Relaxed structures from a DFT study of the reaction O-H* + O-B(OEt)2* → (O)2B(OEt)* + EtOH (later ligand exchange; following O-H* + B(OEt)3 → O-B(OEt)2* + EtOH; the grafted B is bonded to one O of the surface) on amorphous SiO2 with 4.1 OH per nm²

They can include metastable forms, forms that only their symmetry keeps from distorting, and reference structures, such as a clean host or a free molecule. Many lattices were held, and may come from another functional. Learned potentials proposed many of the starting structures, and made any amorphous part.

A slab (1 B, 4 C, 21 H, 62 O and 29 Si atoms), relaxed in r2SCAN+rVV10 with the first 34 atoms held:
117
Lattice="12.0481 0 0 -0.1842 12.0409 0 0 0 27.5" pbc="T T F"
H 6.495 8.504 6
H 1.397 2.37 6.221
H 5.891 4.253 6.189
H 11.44 11.547 6.235
O 0.269 11.591 6.618
O 0.771 2.226 6.933
O 8.161 3.645 7.092
H 10.633 4.226 7.212
Si 6.606 3.958 7.436
Si 6.571 8.685 7.449
Si 0.771 0.764 7.654
O 7.192 10.182 7.743
H 2.94 4.14 7.884
Si 9.444 3.98 8.027
O 5.941 2.668 8.148
O 7.549 7.546 8.092
O 5.076 8.57 8.086
O 2.237 0.405 8.21
O 6.488 5.182 8.481
O 9.145 0.083 8.704
O 11.695 0.874 8.784
O 9.067 5.368 8.81
O 3.884 10.753 8.875
O 9.703 2.679 8.951
Si 7.654 6.183 8.968
Si 7.948 10.878 9
Si 3.326 0.06 9.347
Si 10.2 1.178 9.301
Si 4.285 9.267 9.312
O 8.806 9.659 9.647
O 2.968 8.441 9.835
O 6.863 11.426 10.101
O 5.329 9.28 10.562
O 2.308 11.819 10.685
Si 3.019 4.293 9.328
O 3.023 5.89 9.445
O 4.472 1.163 9.66
Si 5.367 2.513 9.669
O 4.385 3.745 9.993
O 1.807 3.594 10.153
O 7.335 6.418 10.542
Si 2.859 7.015 10.561
O 6.533 2.617 10.806
O 10.344 1.089 10.905
Si 9.202 9.473 11.213
O 1.409 6.783 11.251
O 10.69 10.002 11.479
O 11.727 3.265 11.553
O 4.14 7.019 11.569
Si 1.295 3.312 11.666
O 9.011 7.962 11.726
Si 7.106 11.483 11.703
O 9.04 3.174 11.777
Si 10.448 2.353 11.923
Si 4.962 8.395 11.907
Si 7.606 2.431 12.013
Si 7.664 7.082 11.975
Si 2.011 0.283 12.144
O 7.953 0.855 12.058
O 8.181 10.357 12.1
O 1.956 1.921 12.226
O 0.329 11.801 12.381
O 6.408 7.995 12.489
O 1.677 4.58 12.641
Si 1.162 6.134 12.719
O 5.852 11.293 12.706
O 3.953 9.246 12.836
Si 11.416 10.585 12.8
O 7.953 6.057 13.187
O 11.684 6.191 13.283
O 2.769 11.623 13.27
O 10.715 1.832 13.423
O 0.226 9.332 13.352
O 7.12 2.77 13.519
O 1.95 7.178 13.698
O 10.319 11.217 13.84
Si 3.368 10.266 13.949
Si 1.161 8.462 14.356
Si 5.953 11.257 14.357
Si 10.299 0.676 14.484
H 8.039 10.441 14.469
O 8.752 0.983 14.846
H 1.102 2.99 14.787
Si 8.215 6.441 14.76
Si 11.257 6.552 14.83
O 7.161 10.274 14.838
O 6.215 0.714 14.908
Si 7.361 1.849 14.865
O 9.733 7.028 14.875
O 2.278 9.497 14.878
O 4.582 10.647 14.928
H 7.11 8.418 15.1
O 7.149 7.479 15.35
O 0.14 7.767 15.408
O 8.15 5.086 15.643
O 11.576 5.236 15.699
O 11.255 0.698 15.775
H 3.196 2.045 15.762
C 1.364 3.141 15.838
H 1.827 4.126 15.937
H 7.351 3.706 16.012
H 1.798 1.066 16.232
H 11.509 1.548 16.18
O 7.201 2.749 16.175
C 2.269 2.046 16.341
H 8.881 4.902 16.276
B 11.306 4.181 16.504
O 0.128 3.132 16.61
O 10.13 4.175 17.199
H 2.524 2.2 17.392
H 9.981 2.145 17.648
C 9.786 3.11 18.125
H 8.709 3.194 18.268
H 11.617 3.162 19.268
C 10.541 3.258 19.422
H 10.332 4.227 19.882
H 10.226 2.475 20.116

A slab (1 B, 4 C, 21 H, 62 O and 29 Si atoms), relaxed in r2SCAN+rVV10 with the first 34 atoms held:
117
Lattice="12.0481 0 0 -0.1842 12.0409 0 0 0 27.5" pbc="T T F"
H 6.495 8.504 6
H 1.397 2.37 6.221
H 5.891 4.253 6.189
H 11.44 11.547 6.235
O 0.269 11.591 6.618
O 0.771 2.226 6.933
O 8.161 3.645 7.092
H 10.633 4.226 7.212
Si 6.606 3.958 7.436
Si 6.571 8.685 7.449
Si 0.771 0.764 7.654
O 7.192 10.182 7.743
H 2.94 4.14 7.884
Si 9.444 3.98 8.027
O 5.941 2.668 8.148
O 7.549 7.546 8.092
O 5.076 8.57 8.086
O 2.237 0.405 8.21
O 6.488 5.182 8.481
O 9.145 0.083 8.704
O 11.695 0.874 8.784
O 9.067 5.368 8.81
O 3.884 10.753 8.875
O 9.703 2.679 8.951
Si 7.654 6.183 8.968
Si 7.948 10.878 9
Si 3.326 0.06 9.347
Si 10.2 1.178 9.301
Si 4.285 9.267 9.312
O 8.806 9.659 9.647
O 2.968 8.441 9.835
O 6.863 11.426 10.101
O 5.329 9.28 10.562
O 2.308 11.819 10.685
Si 3.019 4.294 9.327
O 3.027 5.891 9.443
O 4.473 1.162 9.66
Si 5.367 2.513 9.669
O 4.385 3.744 9.993
O 1.806 3.598 10.154
O 7.333 6.417 10.542
Si 2.861 7.015 10.56
O 6.533 2.618 10.805
O 10.343 1.088 10.905
O 1.41 6.782 11.247
Si 9.201 9.473 11.214
O 10.688 10.001 11.485
O 11.726 3.263 11.551
O 4.14 7.019 11.569
Si 1.293 3.311 11.666
O 9.008 7.961 11.725
Si 7.105 11.483 11.703
O 9.041 3.174 11.777
Si 10.448 2.351 11.924
Si 4.961 8.396 11.907
Si 7.606 2.432 12.011
Si 7.662 7.082 11.974
Si 2.01 0.282 12.143
O 7.953 0.856 12.056
O 8.18 10.358 12.101
O 1.956 1.921 12.224
O 0.328 11.8 12.378
O 6.407 7.996 12.488
O 1.67 4.58 12.642
Si 1.158 6.136 12.715
O 5.852 11.297 12.708
O 3.952 9.247 12.836
Si 11.417 10.585 12.804
O 7.946 6.058 13.188
O 11.678 6.201 13.272
O 2.765 11.621 13.27
O 10.716 1.831 13.423
O 0.227 9.331 13.355
O 7.12 2.772 13.516
O 1.949 7.175 13.697
O 10.327 11.219 13.849
Si 3.367 10.266 13.951
Si 1.161 8.459 14.357
Si 5.952 11.262 14.359
Si 10.303 0.679 14.49
H 8.041 10.457 14.492
O 8.751 0.98 14.842
H 1.098 3.441 14.841
Si 8.211 6.455 14.758
Si 11.24 6.562 14.816
O 7.158 10.28 14.844
O 6.215 0.72 14.911
Si 7.364 1.851 14.862
O 9.723 7.06 14.858
O 2.281 9.491 14.88
O 4.581 10.65 14.928
H 7.103 8.427 15.102
O 7.14 7.488 15.349
O 0.14 7.759 15.407
O 8.161 5.103 15.648
O 11.524 5.232 15.675
O 11.247 0.708 15.788
H 1.662 2.112 15.869
C 1.331 3.152 15.868
H 3.3 3.983 15.904
H 7.383 3.713 16
H 11.461 1.556 16.218
O 7.223 2.758 16.17
H 8.871 4.943 16.309
C 2.371 4.061 16.475
B 11.279 4.208 16.525
H 2.049 5.104 16.455
O 0.098 3.16 16.642
O 10.125 4.224 17.257
H 2.581 3.774 17.508
H 9.46 2.29 17.592
C 9.801 3.148 18.179
H 7.819 3.887 18.557
H 10.713 2.874 18.716
C 8.722 3.627 19.112
H 9.055 4.497 19.681
H 8.465 2.83 19.813

A slab (1 B, 4 C, 21 H, 62 O and 29 Si atoms), relaxed in r2SCAN+rVV10 with the first 34 atoms held:
117
Lattice="12.0481 0 0 -0.1842 12.0409 0 0 0 27.5" pbc="T T F"
H 6.495 8.504 6
H 1.397 2.37 6.221
H 5.891 4.253 6.189
H 11.44 11.547 6.236
O 0.269 11.59 6.618
O 0.771 2.226 6.933
O 8.161 3.645 7.092
H 10.634 4.226 7.212
Si 6.606 3.958 7.436
Si 6.571 8.685 7.449
Si 0.771 0.764 7.654
O 7.192 10.182 7.744
H 2.94 4.14 7.884
Si 9.444 3.98 8.027
O 5.941 2.668 8.148
O 7.549 7.546 8.092
O 5.076 8.57 8.086
O 2.237 0.405 8.21
O 6.488 5.182 8.481
O 9.145 0.083 8.704
O 11.695 0.874 8.784
O 9.067 5.368 8.81
O 3.884 10.753 8.875
O 9.703 2.679 8.951
Si 7.654 6.183 8.968
Si 7.948 10.878 9
Si 3.326 0.06 9.346
Si 10.2 1.178 9.301
Si 4.285 9.267 9.312
O 8.806 9.659 9.647
O 2.968 8.441 9.835
O 6.863 11.426 10.101
O 5.329 9.28 10.562
O 2.308 11.819 10.685
Si 3.018 4.294 9.327
O 3.028 5.891 9.443
O 4.473 1.162 9.66
Si 5.366 2.513 9.67
O 4.382 3.743 9.994
O 1.803 3.6 10.152
O 7.335 6.418 10.542
Si 2.861 7.015 10.559
O 6.529 2.62 10.809
O 10.342 1.087 10.905
O 1.41 6.783 11.246
Si 9.201 9.473 11.213
O 10.689 10.002 11.479
O 11.725 3.262 11.552
O 4.14 7.019 11.57
Si 1.292 3.313 11.665
O 9.009 7.963 11.728
Si 7.106 11.482 11.703
O 9.039 3.175 11.776
Si 10.445 2.352 11.923
Si 4.961 8.396 11.908
Si 7.605 2.432 12.013
Si 7.663 7.083 11.976
Si 2.009 0.285 12.142
O 7.95 0.856 12.057
O 8.182 10.359 12.101
O 1.957 1.924 12.224
O 0.325 11.807 12.375
O 6.407 7.995 12.49
O 1.668 4.581 12.641
Si 1.157 6.137 12.713
O 5.852 11.293 12.708
O 3.951 9.247 12.835
Si 11.419 10.586 12.797
O 7.949 6.057 13.189
O 11.676 6.207 13.267
O 0.237 9.336 13.343
O 2.762 11.623 13.27
O 10.71 1.833 13.424
O 7.126 2.77 13.522
O 1.948 7.175 13.696
O 10.329 11.215 13.845
Si 3.365 10.266 13.949
Si 1.161 8.461 14.352
Si 5.95 11.259 14.358
Si 10.303 0.674 14.487
H 8.042 10.469 14.529
O 8.75 0.964 14.842
H 1.111 2.993 14.786
Si 8.211 6.443 14.762
Si 11.252 6.556 14.818
O 7.152 10.274 14.849
O 6.213 0.717 14.908
Si 7.367 1.844 14.864
O 9.728 7.03 14.876
O 2.279 9.494 14.88
O 4.577 10.651 14.927
H 7.105 8.42 15.097
O 7.146 7.483 15.352
O 0.134 7.77 15.4
O 8.149 5.092 15.653
O 11.577 5.229 15.669
O 11.25 0.704 15.783
H 3.211 2.05 15.764
C 1.379 3.148 15.836
H 1.845 4.132 15.928
H 7.371 3.7 16.011
H 1.81 1.073 16.233
H 11.492 1.551 16.201
O 7.228 2.742 16.178
C 2.282 2.052 16.341
H 8.879 4.919 16.29
B 11.321 4.19 16.498
O 0.146 3.146 16.614
O 10.16 4.195 17.217
H 2.533 2.207 17.392
H 9.508 2.263 17.601
C 9.85 3.137 18.164
H 7.865 3.872 18.545
H 10.767 2.88 18.7
C 8.777 3.634 19.096
H 9.111 4.522 19.636
H 8.536 2.856 19.824

A slab (1 B, 4 C, 21 H, 62 O and 29 Si atoms), relaxed in r2SCAN+rVV10 with the first 34 atoms held:
117
Lattice="12.0481 0 0 -0.1842 12.0409 0 0 0 27.5" pbc="T T F"
H 6.495 8.504 6
H 1.397 2.37 6.221
H 5.891 4.253 6.189
H 11.44 11.547 6.235
O 0.269 11.591 6.618
O 0.771 2.226 6.933
O 8.161 3.645 7.092
H 10.633 4.226 7.212
Si 6.606 3.958 7.436
Si 6.571 8.685 7.449
Si 0.771 0.764 7.654
O 7.192 10.182 7.743
H 2.94 4.14 7.884
Si 9.444 3.98 8.027
O 5.941 2.668 8.148
O 7.549 7.546 8.092
O 5.076 8.57 8.086
O 2.237 0.405 8.21
O 6.488 5.182 8.481
O 9.145 0.083 8.704
O 11.695 0.874 8.784
O 9.067 5.368 8.81
O 3.884 10.753 8.875
O 9.703 2.679 8.951
Si 7.654 6.183 8.968
Si 7.948 10.878 9
Si 3.326 0.06 9.347
Si 10.2 1.178 9.301
Si 4.285 9.267 9.312
O 8.806 9.659 9.647
O 2.968 8.441 9.835
O 6.863 11.426 10.101
O 5.329 9.28 10.562
O 2.308 11.819 10.685
Si 3.013 4.29 9.328
O 2.983 5.884 9.478
O 4.47 1.167 9.661
Si 5.365 2.517 9.67
O 4.388 3.754 9.99
O 1.811 3.548 10.127
O 7.318 6.414 10.537
Si 2.837 7.024 10.582
O 6.528 2.62 10.812
O 10.351 1.092 10.903
Si 9.2 9.471 11.214
O 1.397 6.808 11.299
O 11.73 3.282 11.534
O 10.689 9.983 11.501
Si 1.299 3.303 11.647
O 4.128 7.03 11.581
O 9.001 7.957 11.711
Si 7.112 11.491 11.704
O 9.046 3.185 11.757
Si 10.455 2.367 11.907
Si 4.957 8.402 11.911
O 7.969 0.862 12.049
Si 7.617 2.437 12.006
Si 7.652 7.085 11.963
Si 2.008 0.276 12.143
O 8.18 10.359 12.102
O 1.943 1.912 12.224
O 0.334 11.776 12.38
O 6.405 8 12.488
O 1.714 4.574 12.595
O 5.864 11.328 12.721
Si 1.185 6.113 12.762
Si 11.422 10.567 12.818
O 3.969 9.262 12.852
O 7.934 6.06 13.176
O 2.768 11.629 13.273
O 10.728 1.848 13.403
O 11.715 6.124 13.359
O 0.224 9.313 13.383
O 7.156 2.776 13.521
O 1.97 7.173 13.725
O 10.34 11.223 13.858
Si 3.376 10.281 13.961
H 3.665 4.486 14.444
Si 1.18 8.452 14.38
Si 5.965 11.289 14.372
Si 10.347 0.695 14.478
H 8.042 10.449 14.516
Si 8.231 6.503 14.725
O 9.712 7.196 14.747
Si 11.202 6.609 14.84
O 6.262 0.741 14.94
O 8.802 0.994 14.862
Si 7.416 1.87 14.872
H 2.047 2.64 14.903
O 2.293 9.499 14.89
O 7.152 10.28 14.853
O 4.584 10.692 14.937
H 7.049 8.406 15.115
C 3.574 4.069 15.449
O 7.117 7.465 15.352
O 0.157 7.751 15.438
O 1.194 4.427 15.485
H 4.36 3.322 15.587
C 2.225 3.425 15.647
O 11.35 0.753 15.733
O 8.315 5.163 15.654
O 11.11 5.324 15.854
H 7.502 3.745 16.034
H 9.219 5.007 15.974
H 11.588 1.614 16.121
B -0.013 4.322 16.078
O 7.299 2.795 16.172
H 3.732 4.87 16.175
H 2.135 2.982 16.643
O 11.711 3.26 16.877
H 9.653 2.978 17.002
C 10.486 3.26 17.656
H 10.31 4.271 18.035
H 10.804 1.264 18.394
C 10.632 2.27 18.782
H 9.714 2.256 19.373
H 11.463 2.543 19.435

A slab (1 B, 4 C, 21 H, 62 O and 29 Si atoms), relaxed in r2SCAN+rVV10 with the first 34 atoms held:
117
Lattice="12.0481 0 0 -0.1842 12.0409 0 0 0 27.5" pbc="T T F"
H 6.495 8.504 6
H 1.397 2.37 6.221
H 5.891 4.253 6.189
H 11.44 11.547 6.235
O 0.269 11.591 6.618
O 0.771 2.226 6.933
O 8.161 3.645 7.092
H 10.633 4.226 7.212
Si 6.606 3.958 7.436
Si 6.571 8.685 7.449
Si 0.771 0.764 7.654
O 7.192 10.182 7.743
H 2.94 4.14 7.884
Si 9.444 3.98 8.027
O 5.941 2.668 8.148
O 7.549 7.546 8.092
O 5.076 8.57 8.086
O 2.237 0.405 8.21
O 6.488 5.182 8.481
O 9.145 0.083 8.704
O 11.695 0.874 8.784
O 9.067 5.368 8.81
O 3.884 10.753 8.875
O 9.703 2.679 8.951
Si 7.654 6.183 8.968
Si 7.948 10.878 9
Si 3.326 0.06 9.347
Si 10.2 1.178 9.301
Si 4.285 9.267 9.312
O 8.806 9.659 9.647
O 2.968 8.441 9.835
O 6.863 11.426 10.101
O 5.329 9.28 10.562
O 2.308 11.819 10.685
Si 3.012 4.294 9.329
O 2.993 5.889 9.467
O 4.472 1.167 9.663
Si 5.364 2.521 9.671
O 4.388 3.757 9.987
O 1.813 3.566 10.145
O 7.318 6.418 10.535
Si 2.843 7.021 10.579
O 6.523 2.637 10.82
O 10.349 1.09 10.9
Si 9.197 9.474 11.217
O 1.404 6.787 11.295
O 11.736 3.274 11.541
O 10.687 9.981 11.506
O 4.132 7.03 11.578
Si 1.305 3.297 11.664
O 9 7.96 11.711
Si 7.11 11.496 11.705
O 9.051 3.191 11.755
Si 10.457 2.364 11.903
Si 4.96 8.402 11.911
O 7.966 0.871 12.028
Si 7.622 2.445 12
Si 7.653 7.086 11.963
Si 2.01 0.271 12.144
O 8.184 10.37 12.107
O 1.948 1.903 12.224
O 0.338 11.762 12.363
O 6.409 8.008 12.485
O 1.715 4.556 12.631
O 5.864 11.351 12.731
Si 1.186 6.097 12.757
Si 11.456 10.536 12.812
O 3.977 9.259 12.859
O 7.93 6.06 13.171
O 0.262 9.273 13.345
O 2.758 11.612 13.275
O 10.715 1.816 13.387
O 11.725 6.098 13.365
O 7.185 2.764 13.536
O 1.984 7.138 13.731
O 10.431 11.184 13.913
Si 3.364 10.268 13.967
Si 1.183 8.415 14.377
Si 5.939 11.314 14.383
Si 10.369 0.664 14.464
H 8.028 10.541 14.613
Si 8.221 6.499 14.729
O 8.787 0.857 14.778
Si 7.468 1.809 14.841
O 9.719 7.146 14.765
Si 11.203 6.537 14.861
O 2.288 9.473 14.894
O 7.127 10.317 14.879
O 4.563 10.708 14.943
O 6.236 0.775 14.957
H 7.085 8.46 15.069
O 7.142 7.525 15.325
O 0.154 7.717 15.425
H 7.588 4.548 15.732
O 8.302 5.199 15.675
O 11.28 0.866 15.777
O 11.239 5.233 15.813
H 11.249 1.776 16.122
O 7.54 2.73 16.173
H 8.446 2.95 16.447
O 10.443 3.315 16.93
B 10.647 4.691 16.921
H 9.666 7.244 17.494
H 11.412 7.129 17.802
H 9.681 1.715 17.94
O 10.338 5.369 18.05
C 10.426 6.799 18.147
C 10.154 2.667 18.2
H 0.077 1.823 18.423
H 9.439 3.279 18.755
C 11.421 2.439 18.988
H 11.897 3.39 19.236
C 10.193 7.193 19.584
H 10.245 8.279 19.689
H 11.189 1.92 19.921
H 9.208 6.86 19.917
H 10.95 6.746 20.233

A slab (1 B, 4 C, 21 H, 62 O and 29 Si atoms), relaxed in r2SCAN+rVV10 with the first 34 atoms held:
117
Lattice="12.0481 0 0 -0.1842 12.0409 0 0 0 27.5" pbc="T T F"
H 6.495 8.504 6
H 1.397 2.37 6.221
H 5.891 4.253 6.189
H 11.44 11.547 6.235
O 0.269 11.591 6.618
O 0.771 2.226 6.933
O 8.161 3.645 7.092
H 10.633 4.226 7.212
Si 6.606 3.958 7.436
Si 6.571 8.685 7.449
Si 0.771 0.764 7.654
O 7.192 10.182 7.743
H 2.94 4.14 7.884
Si 9.444 3.98 8.027
O 5.941 2.668 8.148
O 7.549 7.546 8.092
O 5.076 8.57 8.086
O 2.237 0.405 8.21
O 6.488 5.182 8.481
O 9.145 0.083 8.704
O 11.695 0.874 8.784
O 9.067 5.368 8.81
O 3.884 10.753 8.875
O 9.703 2.679 8.951
Si 7.654 6.183 8.968
Si 7.948 10.878 9
Si 3.326 0.06 9.347
Si 10.2 1.178 9.301
Si 4.285 9.267 9.312
O 8.806 9.659 9.647
O 2.968 8.441 9.835
O 6.863 11.426 10.101
O 5.329 9.28 10.562
O 2.308 11.819 10.685
Si 3.015 4.3 9.331
O 3 5.895 9.472
O 4.47 1.167 9.661
Si 5.361 2.519 9.664
O 4.389 3.756 9.988
O 1.815 3.583 10.154
O 7.311 6.409 10.534
Si 2.842 7.025 10.587
O 6.534 2.622 10.795
O 10.359 1.1 10.9
Si 9.195 9.465 11.216
O 1.405 6.792 11.305
O 11.738 3.294 11.543
O 10.682 9.985 11.5
O 4.13 7.037 11.588
O 9.052 3.196 11.75
Si 1.307 3.318 11.673
O 8.997 7.949 11.697
Si 7.117 11.497 11.704
Si 10.463 2.379 11.898
Si 4.969 8.402 11.916
O 7.99 0.867 12.023
Si 7.627 2.439 11.975
Si 7.658 7.066 11.964
Si 2.008 0.284 12.14
O 8.176 10.356 12.108
O 1.947 1.917 12.224
O 0.329 11.787 12.364
O 6.414 7.988 12.494
O 1.71 4.573 12.649
O 5.879 11.37 12.74
Si 1.186 6.119 12.778
Si 11.443 10.56 12.804
O 4.003 9.275 12.868
O 7.948 6.018 13.154
O 0.269 9.314 13.34
O 2.765 11.628 13.265
O 10.721 1.839 13.389
O 11.734 6.127 13.398
O 7.143 2.763 13.491
O 1.987 7.174 13.736
O 10.381 11.207 13.876
Si 3.379 10.291 13.964
Si 10.347 0.683 14.45
Si 1.189 8.457 14.376
Si 5.961 11.305 14.391
H 8.001 10.371 14.47
O 9.706 7.32 14.618
Si 8.319 6.45 14.695
O 8.791 0.951 14.822
Si 7.434 1.854 14.82
Si 11.165 6.65 14.857
O 2.3 9.506 14.891
O 7.127 10.274 14.869
O 4.57 10.732 14.949
O 6.266 0.76 14.983
H 7.01 8.236 15.155
O 7.14 7.304 15.384
O 0.151 7.791 15.428
O 8.627 5.129 15.583
O 11.309 0.815 15.745
H 7.549 3.815 15.865
O 11.007 5.444 15.901
H 11.491 1.723 16.01
O 7.471 2.856 16.098
B 9.778 5.038 16.523
H 8.999 3.053 16.619
O 9.91 3.448 16.762
H 0.443 2.943 17.399
H 8.753 7.408 17.392
H 10.497 7.355 17.731
O 9.523 5.53 17.814
C 9.522 6.936 18.02
H 10.28 1.9 18.052
C 10.425 2.983 18.063
C 11.874 3.364 18.198
H -0.055 4.447 18.187
H 9.815 3.442 18.84
H 0.202 2.977 19.147
C 9.239 7.218 19.477
H 9.221 8.296 19.657
H 8.27 6.804 19.763
H 10.009 6.772 20.112

A slab (1 B, 2 C, 15 H, 61 O and 29 Si atoms), relaxed in r2SCAN+rVV10 with the first 34 atoms held:
108
Lattice="12.0481 0 0 -0.1842 12.0409 0 0 0 27.5" pbc="T T F"
H 6.495 8.504 6
H 1.397 2.37 6.221
H 5.891 4.253 6.189
H 11.44 11.547 6.235
O 0.269 11.591 6.618
O 0.771 2.226 6.933
O 8.161 3.645 7.092
H 10.633 4.226 7.212
Si 6.606 3.958 7.436
Si 6.571 8.685 7.449
Si 0.771 0.764 7.654
O 7.192 10.182 7.743
H 2.94 4.14 7.884
Si 9.444 3.98 8.027
O 5.941 2.668 8.148
O 7.549 7.546 8.092
O 5.076 8.57 8.086
O 2.237 0.405 8.21
O 6.488 5.182 8.481
O 9.145 0.083 8.704
O 11.695 0.874 8.784
O 9.067 5.368 8.81
O 3.884 10.753 8.875
O 9.703 2.679 8.951
Si 7.654 6.183 8.968
Si 7.948 10.878 9
Si 3.326 0.06 9.347
Si 10.2 1.178 9.301
Si 4.285 9.267 9.312
O 8.806 9.659 9.647
O 2.968 8.441 9.835
O 6.863 11.426 10.101
O 5.329 9.28 10.562
O 2.308 11.819 10.685
Si 3.014 4.298 9.331
O 3.015 5.894 9.458
O 4.472 1.163 9.659
Si 5.364 2.515 9.667
O 4.382 3.747 9.99
O 1.803 3.606 10.161
O 7.308 6.421 10.531
Si 2.855 7.021 10.573
O 6.534 2.621 10.797
O 10.345 1.092 10.904
Si 9.198 9.474 11.215
O 1.411 6.793 11.281
O 10.682 10.003 11.497
O 11.726 3.274 11.553
O 4.139 7.029 11.579
Si 1.294 3.32 11.676
O 8.999 7.956 11.704
Si 7.106 11.489 11.706
O 9.041 3.18 11.776
Si 10.449 2.358 11.919
Si 4.963 8.402 11.914
O 7.956 0.862 12.05
Si 7.605 2.437 12.005
Si 7.655 7.08 11.956
Si 2.013 0.292 12.14
O 8.178 10.358 12.106
O 1.958 1.927 12.218
O 0.331 11.807 12.37
O 6.408 7.985 12.505
O 1.673 4.584 12.657
O 5.864 11.306 12.724
Si 1.173 6.137 12.751
Si 11.422 10.598 12.806
O 3.968 9.258 12.851
O 7.954 6.014 13.135
O 11.699 6.186 13.334
O 2.771 11.632 13.263
O 10.715 1.833 13.415
O 0.238 9.342 13.35
O 7.105 2.787 13.503
O 1.957 7.191 13.723
O 10.351 11.242 13.865
Si 3.377 10.288 13.955
Si 1.176 8.485 14.363
Si 5.959 11.273 14.378
Si 10.272 0.701 14.485
H 8.005 10.351 14.467
O 9.677 7.314 14.639
Si 8.324 6.394 14.675
O 8.729 1.021 14.829
Si 11.164 6.705 14.795
O 6.21 0.736 14.925
Si 7.337 1.886 14.862
O 2.288 9.518 14.886
O 7.133 10.259 14.872
O 4.578 10.676 14.941
H 6.978 8.078 15.288
O 0.134 7.811 15.416
O 8.72 5.025 15.488
O 7.142 7.139 15.462
O 11.176 0.774 15.822
O 11.068 5.437 15.811
B 9.933 4.723 16.086
O 7.16 2.793 16.166
H 7.599 3.655 16.162
H 10.883 1.413 16.478
O 9.953 3.695 16.963
H 11.944 3.127 17.154
C 11.123 3.488 17.785
H 11.437 4.447 18.208
H 10.433 1.546 18.471
C 10.77 2.505 18.875
H 11.645 2.318 19.5
H 9.968 2.899 19.502

A slab (1 B, 2 C, 15 H, 61 O and 29 Si atoms), relaxed in r2SCAN+rVV10 with the first 34 atoms held:
108
Lattice="12.0481 0 0 -0.1842 12.0409 0 0 0 27.5" pbc="T T F"
H 6.495 8.504 6
H 1.397 2.37 6.221
H 5.891 4.253 6.189
H 11.44 11.547 6.235
O 0.269 11.591 6.618
O 0.771 2.226 6.933
O 8.161 3.645 7.092
H 10.633 4.226 7.212
Si 6.606 3.958 7.436
Si 6.571 8.685 7.449
Si 0.771 0.764 7.654
O 7.192 10.182 7.743
H 2.94 4.14 7.884
Si 9.444 3.98 8.027
O 5.941 2.668 8.148
O 7.549 7.546 8.092
O 5.076 8.57 8.086
O 2.237 0.405 8.21
O 6.488 5.182 8.481
O 9.145 0.083 8.704
O 11.695 0.874 8.784
O 9.067 5.368 8.81
O 3.884 10.753 8.875
O 9.703 2.679 8.951
Si 7.654 6.183 8.968
Si 7.948 10.878 9
Si 3.326 0.06 9.347
Si 10.2 1.178 9.301
Si 4.285 9.267 9.312
O 8.806 9.659 9.647
O 2.968 8.441 9.835
O 6.863 11.426 10.101
O 5.329 9.28 10.562
O 2.308 11.819 10.685
Si 3.015 4.298 9.33
O 3.022 5.895 9.453
O 4.473 1.162 9.659
Si 5.364 2.515 9.667
O 4.382 3.745 9.991
O 1.803 3.61 10.161
O 7.31 6.419 10.533
Si 2.858 7.019 10.569
O 6.534 2.622 10.797
O 10.343 1.092 10.904
Si 9.197 9.475 11.216
O 1.413 6.789 11.272
O 11.725 3.274 11.549
O 10.679 10.005 11.504
O 4.139 7.028 11.578
Si 1.293 3.32 11.675
O 8.998 7.957 11.704
Si 7.105 11.49 11.706
O 9.04 3.182 11.773
Si 10.448 2.36 11.917
Si 4.963 8.402 11.914
O 7.955 0.863 12.05
Si 7.604 2.438 12.004
Si 7.655 7.079 11.957
Si 2.012 0.292 12.14
O 8.176 10.358 12.107
O 1.957 1.927 12.216
O 0.33 11.808 12.369
O 6.408 7.986 12.504
O 1.67 4.584 12.657
Si 1.172 6.138 12.742
O 5.862 11.309 12.724
Si 11.42 10.601 12.812
O 3.968 9.258 12.851
O 7.952 6.019 13.142
O 11.695 6.194 13.315
O 2.768 11.63 13.264
O 10.715 1.838 13.413
O 0.236 9.345 13.357
O 7.104 2.79 13.502
O 1.956 7.19 13.715
O 10.355 11.249 13.875
Si 3.376 10.287 13.955
Si 1.176 8.482 14.362
Si 5.958 11.275 14.378
Si 10.275 0.71 14.489
H 8.005 10.357 14.465
O 9.679 7.321 14.637
Si 8.319 6.412 14.68
O 8.729 1.026 14.828
Si 11.163 6.702 14.779
O 6.211 0.738 14.925
Si 7.337 1.889 14.862
O 2.291 9.512 14.887
O 7.133 10.261 14.87
O 4.578 10.678 14.941
H 6.982 8.112 15.276
O 0.137 7.798 15.413
O 8.704 5.05 15.513
O 7.141 7.173 15.457
O 11.181 0.796 15.823
O 11.065 5.422 15.78
B 9.922 4.736 16.094
O 7.161 2.798 16.165
H 7.589 3.665 16.158
H 10.915 1.47 16.456
O 9.941 3.72 16.985
H -0.045 3.467 17.139
C 11.121 3.497 17.787
H 10.98 2.512 18.244
H 11.441 5.534 18.42
C 11.269 4.55 18.86
H 0.075 4.31 19.496
H 10.374 4.589 19.485
